When Ag2BeSnS4 (I-4) is calculated with HSE06 hybrid DFT, the valence-band N_v*K* at the HSE06 level is 2.1, the hole mass m_h along the lowest-mass direction with the HSE06 hybrid functional is 1.10 m_0, the largest principal hole effective mass (HSE06) is 1.27 m_0, the min[E_VB1(k) − E_VB2(k)] for the top two valence bands near the VBM (HSE06) is 0.17 eV, the assured valence-band Fermi surface complexity factor N_v*K* from HSE06 is 1.7 and the assured HSE06 hole DOS effective mass is 1.54 m_0.

We ran HSE06 hybrid DFT on InAlSb2 (P-4m2) and found that its valence-band N_v*K* at the HSE06 level is 0.7, its hole mass m_h along the lowest-mass direction with the HSE06 hybrid functional is 0.26 m_0, its largest principal hole effective mass (HSE06) is 0.43 m_0, its min[E_VB1(k) − E_VB2(k)] for the top two valence bands near the VBM (HSE06) is 0.10 eV, its assured valence-band Fermi surface complexity factor N_v*K* from HSE06 is 0.7 and its assured HSE06 hole DOS effective mass is 0.24 m_0.

We ran HSE06 hybrid DFT on orthorhombic Ag₃AsS₄ (Pmn2₁) and found that its valence-band N_v*K* at the HSE06 level is 2.8, its hole mass m_h along the lowest-mass direction with the HSE06 hybrid functional is 0.82 m_0, its largest principal hole effective mass (HSE06) is 4.02 m_0, its min[E_VB1(k) − E_VB2(k)] for the top two valence bands near the VBM (HSE06) is 0.00 eV, its assured valence-band Fermi surface complexity factor N_v*K* from HSE06 is 2.8 and its assured HSE06 hole DOS effective mass is 3.14 m_0.

We ran HSE06 hybrid DFT on tetragonal ordered HgGe₀.₅Si₀.₅P₂ (I4̄) and found that its valence-band N_v*K* at the HSE06 level is 1.1, its hole mass m_h along the lowest-mass direction with the HSE06 hybrid functional is 0.23 m_0, its largest principal hole effective mass (HSE06) is 0.48 m_0, its min[E_VB1(k) − E_VB2(k)] for the top two valence bands near the VBM (HSE06) is 0.18 eV, its assured valence-band Fermi surface complexity factor N_v*K* from HSE06 is 1.1 and its assured HSE06 hole DOS effective mass is 0.38 m_0.